First-principles data

Calculations on the first intermediate in the aqueous cleavage of the Si-O bond of Si(OH)F2-OH by HF (3 further explicit waters, etchant at 1 mol/L, associative path; at this point: adduct) with B3LYP-D4/C-PCM yield a Si-O distance (bond to the leaving group) of 1.686 Å.
With B2GP-PLYP-D3(BJ)//ωB97X-D3(BJ), we obtain for gaseous POF2 (name: difluorooxophosphorus) (remark: not checked against measurements) a vertical ionization energy of 11.40 eV, an adiabatic ionization energy of 10.03 eV, a vertical electron affinity of 2.37 eV, an adiabatic electron affinity of 3.22 eV and an anion vertical detachment energy of 3.99 eV.
With harmonic transition-state theory on rev-vdW-DF2, we obtain for the reaction iPr-dad* → 2 CH3CH(CH3)NCH* on Ni/Si-terminated NiSi(111) (iPr-dad: 1,4-diisopropyl-1,4-diazabutadiene) (remark: this method missed its lab check on barriers; the surface itself rearranges; the barrier may be too low, as DFT didn't follow the whole path) a log10 of the forward rate constant in s⁻¹ (200 °C) of 6.8, a log10 of the forward rate constant in s⁻¹ (300 °C) of 8.1 and a log10 of the forward rate constant in s⁻¹ (400 °C) of 8.9.
Calculations on gaseous CoI(CO)2 (name: dicarbonyliodocobalt) with binary-encounter-Bethe (BEB) theory on Hartree-Fock orbitals with an ωB97M-V threshold (remark: not checked against measurements; its ionization threshold is unsure; Hartree-Fock's electronic state may differ from DFT's) yield an electron-impact ionization rate coefficient (Maxwellian electrons, kT = 2 eV) of 6.6e-16 m³/s, an electron-impact ionization rate coefficient (Maxwellian electrons, kT = 3 eV) of 4.3e-15 m³/s, an electron-impact ionization rate coefficient (Maxwellian electrons, kT = 5 eV) of 2.2e-14 m³/s and an electron-impact ionization rate coefficient (Maxwellian electrons, kT = 10 eV) of 9.9e-14 m³/s.
Calculations on Co incorporated on the W sublattice in tungstenite (WS2) in P6_3/mmc with r2SCAN+rVV10 with HSE06 band edges (remark: less sure for a partly filled d or f shell; a charge may not be stable; this method missed its lab check) yield a transition level above valence band (+1/0) of 0.05 eV, a transition level below conduction band (+1/0) of 1.53 eV, a transition level above valence band (0/-1) of 0.73 eV, a transition level below conduction band (0/-1) of 0.85 eV, a transition level above valence band (-1/-2) of 0.96 eV and a transition level below conduction band (-1/-2) of 0.62 eV.
Calculations on the isolated neutral Ne–Na diatomic system (lowest state found, referenced to the free atoms) with scalar-relativistic LDA (remark: not checked against measurements) yield an interaction energy (0.1 Å apart) of 8360.3 eV, an interaction energy (0.125 Å apart) of 5866.8 eV, an interaction energy (0.15 Å apart) of 4334.3 eV, an interaction energy (0.2 Å apart) of 2621.3 eV, an interaction energy (0.25 Å apart) of 1704.3 eV and an interaction energy (0.3 Å apart) of 1141.5 eV.
With ωB97M-V//ωB97X-D3(BJ), we obtain for gaseous MoCl4(PMe3)2 (name: tetrachlorobis(trimethylphosphine)molybdenum) a Mo 4d share of the extra electron's orbital in the relaxed anion of 72 %, a Cl 3p share of the extra electron's orbital in the relaxed anion of 24 % and a root-mean-square radius of the extra electron's orbital in the relaxed anion of 1.6 Å.
Calculations on gaseous CrO2 (name: chromium dioxide) with ωB97M-V without VV10//ωB97X-D3(BJ) (remark: not checked against measurements) yield a mean static electronic polarizability of 5.49 Å³.
Calculations on an O atom (bonded to 2 Hf at 1.99 to 2.02 Å with an angle of 153°; 1.7 Å from the defect's centre; 2.4 Å into the amorphous HfO2 from the interface) at an O vacancy (charge +2; 2.1 Å into the amorphous HfO2 from the interface) in a stack of amorphous HfO2/monolayer MoS2 stack with HSE06 ΔSCF on HSE06+D3(BJ) geometries (remark: atoms' shifts narrowly missed their lab check; one small model of the interface; not converged with the cell's size) yield a core-level O 1s binding-energy shift (relative to the mean line inside the amorphous HfO2 without the defect) of 0.21 eV.
Calculations on the isolated neutral He–Rb diatomic system (lowest-energy electronic state found) with scalar-relativistic r2SCAN yield an energy of the next electron configuration found above the lowest (0.07 Å apart) of 0.16 eV, an energy of the next electron configuration found above the lowest (0.1 Å apart) of 0.40 eV, an energy of the next electron configuration found above the lowest (0.125 Å apart) of 0.71 eV, an energy of the next electron configuration found above the lowest (0.15 Å apart) of 0.88 eV, an energy of the next electron configuration found above the lowest (0.2 Å apart) of 0.75 eV and an energy of the next electron configuration found above the lowest (0.25 Å apart) of 0.58 eV.
Calculations on a single C atom inserted into amorphous Ta36Si14N50 (averaged over cells, tunneling neglected) with PBEsol + harmonic transition-state theory on rescaled r2SCAN geometries and vibrations (remark: not checked against measurements; the glass itself settled at a site, which makes this unsure; mostly host atoms move at a saddle, so the prefactor is poor; for H in metallic glasses such barriers are mostly above the measured ones; a learned potential made the glass; may be off by several orders of magnitude) yield a log10 of the diffusivity in m²/s (25 °C) of -53.9, a log10 of the diffusivity in m²/s (100 °C) of -44.4 and a log10 of the diffusivity in m²/s (400 °C) of -27.6.
With r²SCAN, we obtain for S substituting for Ti at the metastable form of the coincidence interface of C54 TiSi2(001) with N-terminated TiN(111) (substituting for Ti 1.7 Å from the interface plane, one solute atom per 1.38 nm², matched at 7:19 surface cells, rotated by 4.2°, TiN strained by -3.1% and -3.6%, with a the shortest axis and c the longest) (remark: not checked against measurements; an idealized interface, with no sites tried inside the TiN; the clean interface may be only metastable; the solute relaxes over 1 Å off that site) a segregation energy from a substitutional site in bulk TiSi2 (negative if bound) of -1.84 eV.
Calculations on an O atom (bonded to 4 Zn; to 5 Zn without the defect; 3.59 Å from the defect) at an O vacancy holding one H (charge +1; as H on metal; the missing O was bonded to 1 In, 2 Ga and 1 Zn; nearest metals Ga at 1.7 Å, In at 2.5 Å, Ga at 2.6 Å, Zn at 2.7 Å and Ga at 3.4 Å) in a-InGaZnO4 at a low density of 5.53 g/cm³ with r²SCAN (remark: not checked against measurements; a learned potential made the glass; without the cell's charged background, about 0.2 eV higher per unit of positive charge; with the core hole its sign may differ) yield an initial-state O 1s binding-energy shift (relative to its element's mean in the defect-free film) of 0.27 eV and an initial-state O 1s binding-energy shift (relative to the same atom without the defect) of -0.12 eV.
Calculations on an O atom (bonded to 4 In; 3.18 Å from the defect) at an O vacancy (charge +2; the missing O was bonded to 3 In; nearest metals In at 2.1 Å, In at 2.2 Å, In at 2.6 Å, In at 2.7 Å and Zn at 3.6 Å) in amorphous oxide with a metal composition of In:Ga:Zn = 3:1:2 with HSE06 on r2SCAN geometries (remark: such values missed their lab check; a learned potential made the glass) yield a quadrupole coupling C_Q of ¹⁷O of 2.01 MHz.
Calculations on S-for-N substitution in a suspended h-BN monolayer with HSE (remark: such sites, shapes and spins missed their lab check) yield a net spin moment (charge -1) of 0.0 μB, a distance from the S atom to its nearest neighbour, B (charge -1) of 1.98 Å and a Bader charge of the S atom (charge -1) of -1.24 e.
With r²SCAN, we obtain for a Zn atom (bonded to 4 O; 3.79 Å from the defect) at interstitial H (charge -1; as H on metal; nearest metals Zn at 1.7 Å, Zn at 1.7 Å, Zn at 1.8 Å, Zn at 2.8 Å and In at 3.2 Å) in amorphous In-Zn oxide (In:Zn = 1:2) (remark: such values missed their lab check; a learned potential made the glass; it may ionize in a larger cell; usually not the lowest form at this charge; the sign means little, as η is near 1) a quadrupole coupling C_Q of ⁶⁷Zn of 19.4 MHz and a field-gradient asymmetry η of 0.93.